Formula; Symmetry; Case; Theory; Remark; Result
fluorinated m-HfO2(-111) with 18.3 F/nm²; -; ligand transfer F* + BCl3 → Cl* + BFCl2, which hands Cl to a top Hf atom (originally bonded to 5 F and 3 O), surface area of 1.31 nm² per cell; r2SCAN+rVV10; "not checked against measurements; the starting site has a lower form; the surface is metastable, as it has a lower form"; "adsorption energy before reaction (negative if bound) -0.44 eV; reaction energy (from the separated reactants to the separated products, in the surface's lowest form found) -0.18 eV"
the reaction Al(CH3CH(CH2)CH3)3(g) + RuCp2(g) → RuAl(s) + 2 CpH(g) + 3 CH3C(CH2)CH3(g) + 1/2 H2(g); -; -; ωB97M(2) with measured sublimation enthalpies and rev-vdW-DF2's formation energy of the solid; the same calculation in ωB97M-V missed its lab check; reaction enthalpy at 298 K 1.67 eV
Ru(0001)-p(2×2)-O (θ = 1/4, hcp sites); -; "C atom (in CH3; bonded to 3 H, and to Ru of the surface) of the adsorbed product of the step Pt(MeCp)Me3 → Pt(MeCp)Me2* + Me*, adsorption density 0.99 nm⁻²"; RPBE ΔSCF on r2SCAN+rVV10 geometries; "not checked against measurements; the product may have lower forms"; core-level C 1s binding-energy shift (relative to C bonded to 3 H and C in gaseous Pt(MeCp)Me3, after adding the adsorbate-free surface's work function) -3.06 eV
V_O containing one H in a-Ga2O3; -; q = 0, H–Ga = 1.54 Å, nearest O at 2.86 Å from H; r2SCAN meta-GGA; a learned potential made the glass; Bader charge of H -0.34 e
Ir; Fm-3m; randomly placed interstitial C atoms, 2.9 per 100 lattice sites; r2SCAN on PBEsol geometries; -; density of states at the Fermi level 0.86 states/(eV atom)
Hf on Ga's site with added H near the interface of amorphous HfO2 on amorphous InGa3Zn2O8; -; 2.8 Å into the amorphous InGa3Zn2O8 from interface 1; r2SCAN meta-GGA; "one site in one model; includes a wider rearrangement of the stack; not checked against measurements"; "binding energy (positive if bound) relative to a free H atom (Fermi level at the VBM of amorphous InGa3Zn2O8) 5.08 eV; binding energy (positive if bound) relative to a free H atom (Fermi level at mid-gap of amorphous InGa3Zn2O8) 4.22 eV; binding energy (positive if bound) relative to a free H atom (Fermi level at the CBM of amorphous InGa3Zn2O8) 3.37 eV"
surface dissociation step Al(CH3)2F* + * → Al(CH3)2* + F* on Al/Ir-terminated IrAl(110); -; -; optB88-vdW//rev-vdW-DF2; the same calculation in rev-vdW-DF2 missed its lab check; "activation barrier from the adsorbed reactant 1.20 eV; energy of the transition state relative to the gas-phase reactant -0.81 eV"
amorphous InGaZnO4; -; "In atom (neighbours O at 2.10, 2.11, 2.12, 2.19 and 2.43 Å; nearest metal Ga at 3.33 Å; 2.53 Å from the defect) at an O vacancy (charge +1; the missing O was bonded to 3 In and 1 Ga; nearest metals In at 2.1 Å, In at 2.3 Å, Ga at 2.3 Å, In at 2.5 Å and Ga at 3.4 Å)"; HSE06 on r2SCAN geometries; "not checked against measurements; a learned potential made the glass; it may ionize in a larger cell; this method's Ga and In couplings were 30 to 70% too small in two measured radicals; the isotropic part lacks core polarization; this form is never the stable one in HSE06"; "isotropic ¹¹⁵In hyperfine coupling 774 MHz; principal ¹¹⁵In hyperfine value (smallest in size) 772 MHz; principal ¹¹⁵In hyperfine value (middle in size) 773 MHz; principal ¹¹⁵In hyperfine value (largest in size) 779 MHz"
Cu in place of one Rh atom 3.3 Å below the Si-terminated MnP-type RhSi(011) surface; -; axes b < a < c; RPBE on rescaled rev-vdW-DF2 geometries; the same calculation in rev-vdW-DF2 missed its lab check on pure metals; substitution energy (Cu taken from solid Cu, Rh returned to solid Rh) 1.47 eV
LaCl3(10-10); -; reaction La(PMe3)* + 3 Cl* → La vacancy + LaCl3(PMe3)(g) at a top La atom (originally bonded to 8 Cl), 1.96 nm² cell; r2SCAN+rVV10; not checked against measurements; desorption energy of the etch product 4.95 eV
amorphous SiO2 with 4.1 OH per nm²; -; "reaction O-H* + HfCp2Me2 → O-Hf(C5H5)2Me* + CH4 (HfCp2Me2 = bis(cyclopentadienyl)dimethylhafnium) at a full inhibitor layer of (dimethylamino)trimethylsilane (bound by SiMe3(NMe2) + H* → SiC3H9* + C2H7N; 2.8 per nm²), less one molecule per cell,, 1.45 nm² cell, gas at 10 Pa"; transition-state theory on optB88-vdW//r2SCAN+rVV10; "not checked against measurements; one patch of a glass that a learned potential made; the slab has a lower form; with estimated vibrations"; "log10 of the net rate per site in s⁻¹, ignoring competing reactions (150 °C) -3.4; log10 of the net rate per site in s⁻¹, ignoring competing reactions (250 °C) -3.2; log10 of the net rate per site in s⁻¹, ignoring competing reactions (350 °C) -3.1"
polar orthorhombic (Pca21) ZrO2 with Si on 6.25% of the cation sites; -; (001) film at -3% biaxial strain, one quasi-random Zr30Si2O64 cell; r2SCAN+rVV10; -; "volume per cation site 32.55 Å³; mean polar displacement of the anions from their fluorite sites 0.283 Å; mean in-plane stress (positive if tensile) -10.8 GPa"
the reaction Ni(iPr-amd)* → Ni* + iPr-amd* on Ni/Si-terminated NiSi(111); -; iPr-amd: N,N'-diisopropylacetamidinate; rev-vdW-DF2; DFT didn't follow the whole path; "Ni-N distance in the transition state (breaking bond) 2.53 Å; magnitude of the transition state's imaginary frequency (rigid slab) 86 cm-1; net Bader charge on the adsorbate in the transition state -0.96 e; zero-point correction to the forward barrier -0.04 eV"
NH2/NH-terminated β-Si3N4(0001) (6.0 NH2 nm⁻², 6.0 NH nm⁻²); -; "band of the C-H stretch of CH3 bonded to N (the highest in wavenumber of 3 such; one mode per cell) at the reacting site after the step N-H* + SiMe2(NMe2)2 → N-SiMe(NMe2)2* + CH4, in-plane cell area of 1.5 nm²"; rev-vdW-DF2; "such values missed their lab check in r2SCAN+rVV10; the product may have lower forms"; harmonic wavenumber 3049 cm-1
clean C54 TiSi2(001) surface; -; "surface Ti atom (bonded to 8 Si, and to F of the adsorbate; 0.1 Å above the adsorbate-free surface's top heavy atom; one of 2 alike) beside reacted hexafluorobutadiene (split into C4F3 (on Si and Ti) and 3 × F (on Ti)), adsorption density 0.64 nm⁻²"; r2SCAN on r2SCAN+rVV10 geometries; "the thin slab distorts; the surface is metastable, as it has a lower form; other products may be lower"; "Bader charge of Ti (ground state) 1.50 e; Bader charge of Ti (with the core hole, counting its charge) 1.09 e; range of the initial-state Ti 2p3/2 shifts over the like atoms (highest less lowest) 0.12 eV"
loss of H⁺ from [Zn(H3SiO4)(H2O)5]⁺ to give [Zn(H3SiO4)(OH)(H2O)4] in water; -; ligand, in any protonation state: silicate; PBE0-D3(BJ)/SMD//B3LYP-D4 with 12 explicit outer waters; "the same calculation in ωB97M-V/SMD missed its lab check; the method's mean absolute error on like measurements is 2.2 log units"; pKa at 25 °C 7.1
surface decomposition of SiH3I* to SiH3* + I* on the Si termination of tetragonal-phase WSi2(112); -; -; r2SCAN+rVV10//rev-vdW-DF2; not checked against measurements; reaction energy (each species adsorbed separately) -1.44 eV
Cu (copper); No. 225; adsorbed Se* on the (111) facet, surface: vicinal (332) (unreconstructed), step: B (close-packed, triangular microfacet), terrace width: 11.7 Å, coverage: 1 Se/7.6 Å of step, site: mid-terrace hcp hollow, coordination: 3 Cu_terrace; RPBE on rescaled PBEsol geometries; not checked against measurements; energy relative to its best terrace site 0.01 eV
bare Si(001)-(2×1) surface, biaxial strain −3.0%; -; reaction P (adatom) + Si (top layer) → P (top layer) + Si (adatom) (an adatom's exchange into the top layer), A = 2.22 nm² per surface cell; HSE06-D3(BJ)//r2SCAN+rVV10; not checked against measurements; "activation barrier 1.07 eV; reverse barrier 0.64 eV"
amorphous In-Ga-Zn oxide (In:Ga:Zn = 3:1:1); -; "O atom (neighbours In at 2.01 Å (which has 5 O), In at 2.06 Å (5 O), In at 2.08 Å (6 O); 2.86 Å from the defect) at an O vacancy holding one H (charge +1; as H on metal; the missing O was bonded to 3 In; nearest metals In at 2.0 Å, In at 2.1 Å, In at 2.2 Å, In at 3.2 Å and Ga at 3.6 Å)"; r2SCAN meta-GGA; "such values missed their lab check; a learned potential made the glass"; "quadrupole coupling C_Q of ¹⁷O 4.47 MHz; field-gradient asymmetry η 0.70"
t-phase ZrO2 (P42/nmc) with 6.25% In (cation-site basis) and 1.56% compensating O vacancies (O-site basis); -; coherent with the (001) plane of the polar phase at -2% biaxial strain, in its own most stable orientation, one SQS supercell (Zr30In2O63); r2SCAN+rVV10; -; "effective coordination number of In 6.4; mean bond length of In 2.194 Å; effective coordination number of Zr 6.9; mean bond length of Zr 2.149 Å; effective coordination number of O 3.5; mean bond length of O 2.151 Å"
Mo(110), with half a layer of O in threefold hollows (2×1); -; "C atom (bonded to 3 H and N; C-N 1.48 Å; one of 5 alike) of intact adsorbed HfCp(NMe2)3, coverage 0.89 per nm²"; r2SCAN ΔSCF on r2SCAN+rVV10 geometries; "its lab check passed, but had no case like this; at best metastable, as a reacted form is lower"; core-level C 1s binding energy (from the Fermi level, calibrated to one measured line) 285.17 eV
gaseous Co(acac)(CO)2; -; acac: acetylacetonato; ωB97M-V//PBE0-D3(BJ); a ground state's spin is unsure; energy of the singlet relative to the triplet 7.5 kJ/mol
non-crystalline AlF3; -; reaction AlCl* + 2 F* → Al vacancy + AlF2Cl(g) at a top Al atom (originally bonded to 5 F), surface area of 1.39 nm² per cell; ωB97M-V//r2SCAN+rVV10; "not checked against measurements; one site of one small amorphous model"; desorption energy of the etch product 4.11 eV
copper replacing nickel at a Σ5 (310)[001] symmetrical tilt boundary in CsCl-structured NiAl; -; solute coverage 3.86 atoms/nm²; r2SCAN meta-GGA; -; "shortest Cu-Ni distance 2.37 Å; shortest Cu-Al distance 2.51 Å; shortest Cu-Cu distance 2.86 Å; expansion normal to the boundary, relative to the clean one 0.04 Å"
tetragonal PbTiO3; P4mm; Na on Ti's site; DD-RSH-CAM; a charge may not be stable; "zero phonon line (electron capture at charge -2) 3.18 eV; relaxation energy (electron capture at charge -2) 1.09 eV; mean phonon energy (electron capture at charge -2) 47 meV; lower bound on the Huang Rhys factor (electron capture at charge -2) 23.1; classical barrier to nonradiative capture (electron capture at charge -2) 1.00 eV; emission peak if radiative (electron capture at charge -2) 2.09 eV"
wurtzite CdS; P63mc; W on Cd's site; DD-RSH-CAM; -; lowest stable charge 0.00 e
pair of neutral Be and Sr atoms in vacuum; -; pair energy minus the sum of the isolated-atom energies, lowest state found; scalar-relativistic Hartree-Fock; not checked against measurements; "interaction energy (1.4 Å apart) 11.25 eV; interaction energy (1.5 Å apart) 8.508 eV; interaction energy (1.6 Å apart) 6.613 eV; interaction energy (1.8 Å apart) 4.227 eV; interaction energy (2 Å apart) 2.821 eV; interaction energy (2.2 Å apart) 1.989 eV"
Ti6Ge5; Ibam; r2SCAN structure, axes c < a < b; HSE06 + Boltzmann transport with a constant mean free path; not checked against measurements; "transverse orbital magnetoresistance Δρ/ρ (averaged over three axes, with field times mean free path at 100 T nm) 4.7 %; transverse orbital magnetoresistance Δρ/ρ (averaged over three axes, with field times mean free path at 1000 T nm) 97 %; longitudinal orbital magnetoresistance Δρ/ρ (averaged over three axes, with field times mean free path at 100 T nm) 2.2 %; longitudinal orbital magnetoresistance Δρ/ρ (averaged over three axes, with field times mean free path at 1000 T nm) 33 %"
W (110), bare; -; "reaction PhSH → SPh* + H* (by S-H scission; PhSH = benzenethiol), A = 1.13 nm² per cell"; r2SCAN+rVV10; not checked against measurements; reaction energy (from the separated reactants to the adsorbed products) -5.93 eV
BaAl2; Fd-3m; r2SCAN structure; LAK; -; mean Fermi velocity 7.39 ×10⁵ m/s
aqueous conversion of [TiOCl4(H2O)]²⁻ (octahedral, singlet) to [TiOCl4]²⁻ (square pyramidal, singlet); -; water in the balanced reaction taken as liquid; ωB97M-V/SMD//B3LYP-D4 with 12 explicit outer waters and a learned potential's vibrations; "not checked against measurements; unsure by about 10 kJ/mol"; standard Gibbs energy change at 25 °C 4.0 kJ/mol